Simulation summary

* CuPt-ordered AlInP₂, under biaxial strain of -3.6% in the (0001) plane: PET-MAD-S 1.6 (machine-learned potential) strain energy 30.30 meV/atom, average of the two in-plane principal stresses (tension taken as positive) -6.171 GPa
* orthorhombic Hf₂SrBaO₆ (#65), ε_[100] = +1.5%, uniaxial: GGA-PBE calculated lowest direct band-gap energy E_dir 3.836 eV